| Compound | Space group | Theory | Remark | Bulk modulus B_0 [GPa] |
|---|---|---|---|---|
| CaHfBr6 | Pmma | r²SCAN+D3(BJ) | - | 25 |
| NbTa4Mo4 intermetallic | Imm2 | DFT-PBEsol | - | 235 |
| CsRb2Au3Sb2 | R-3m | hybrid DFT (HSE06) | - | 17 |
| ZrTaAlC (zirconium tantalum aluminum carbide) | Imm2 | SevenNet-0 (machine-learned potential) | - | 133 |
| CsK2InBr4 (cesium potassium indium bromide) | I4/mmm | DFT-PBEsol | - | 16 |
| Mg4ZnGa intermetallic | P4/mmm | DFT-PBEsol | - | 45 |
| V2MnNi3Ga2 intermetallic | Pn-3m | SevenNet-0 (machine-learned potential) | - | 165 |
| Y3Pd2Ga intermetallic | P4/mmm | hybrid DFT (HSE06) | - | 82 |
| Fe2CoNi5 | Cmmm | PET-OMat-S (machine-learned potential) | - | 174 |
| CaRhSb2 (calcium rhodium antimonide) | P4/nmm | DFT-PBEsol | - | 58 |
| As3 Ga5 N1 P1 | Imm2 | DFT-PBEsol | - | 84 |
| MgRu2Ge2 (magnesium ruthenium germanide) | I4/mmm | PET-OMAD-S (machine-learned potential) | - | 130 |
| Au3Zn intermetallic | R-3m | PET-MAD-S 1.6 (machine-learned potential) | - | 111 |
| As1 Ba6 H6 Mg6 P5 | P31m | PET-MAD-S 1.6 (machine-learned potential) | - | 40 |
| In2BiO5 | C2/c | MACE-MPA-0 (machine-learned potential) | - | 121 |
| Ti6PdSb (titanium palladium antimonide) | Pm-3 | DFT-PBEsol | - | 138 |
| Ba1 Br1 Cl1 H1 | Pm | DFT (r2SCAN) | - | 30 |
| TaIrRhZn intermetallic | I-4m2 | DFT-PBEsol | - | 260 |
| NaSrBi intermetallic | P-62m | DFT-PBEsol | - | 28 |
| BaTaSbO6 | P312 | hybrid DFT (HSE06) | - | 95 |
| NiAu2Sn4 | C2/m | DFT-PBEsol | - | 87 |
| Sc2NiCu6 intermetallic | C2/m | DFT-PBEsol | - | 130 |
| BaMgPt2In intermetallic | I-4m2 | hybrid DFT (HSE06) | - | 74 |
| K3NaO2 | P-3m1 | SevenNet-0+D3(BJ) (machine-learned potential) | doubtful: it relaxed to a cell whose proportions differ from the given one's by over 8% | 15 |
| Cs2Ga2As2O | C2/m | DFT-PBEsol | - | 30 |
| Ta2Mo5 | R-3m | DFT-PBEsol | - | 261 |
| Ir4Bi4Te3S | R3 | PET-OMAD-S (machine-learned potential) | - | 121 |
| Mg2Hf2SbAs | Cmcm | DFT-PBEsol | - | 80 |
| Al2Mo3W2 intermetallic | R-3m | PET-OMat-S (machine-learned potential) | - | 201 |
| Cd1 Li2 S4 Si1 | I-4 | PET-OMAD-S+D3(BJ) (machine-learned potential) | - | 47 |
| ordered Sr3Al0.5Ga0.5O | Fm-3m | MACE-MPA-0 (machine-learned potential) | - | 38 |
| CaLa2Ag6 intermetallic | P6/mmm | DFT-PBEsol | - | 57 |